Cu₂HgSe₄Si (I4̄2m), neutral point defect Hgᵢ, 32-site supercell | DFT-r2SCAN | displacement d_max of the most displaced host atom: 1.695 Å
Ga₅Ti₄V (P4/mmm), (101) face, 8.1 Å slab | r²SCAN+D3(BJ)-ATM (remark: doubtful: it includes the strain energy of another functional's geometry) | surface energy per unit area: 2.12 J m⁻²